Simulation summary

Calculations on the (110) surface of Ti2HfCN2 (space group I4/mmm) (6.6 Å film) with MACE-MPA-0 (machine-learned potential) yield a specific surface energy of 1.6 J m⁻².

With revPBE+D3, we obtain for ordered BeCd0.5Zn0.5Te1.5Se0.5 (space group Cm) a harmonic mean of the directional hole effective masses of 0.279 mₑ and a mixing energy relative to Be2CdZnTe4 and Be2CdZnSe4 in the Cm structure of -7.663 meV per atom.

Calculations on a neutral Cr vacancy in C15 NbCr2 (space group Fd-3m) (24-atom cell) with DFT-PBE (remark: doubtful) yield a D(E) averaged from about 0.4 eV below to about 0.4 eV above EF of 1.054 states/eV per atom.

Calculations on a sheet of GST124 (space group R3m) (1 monolayer) with r2SCAN+rVV10 (remark: doubtful) yield an electron affinity of 4.7 eV.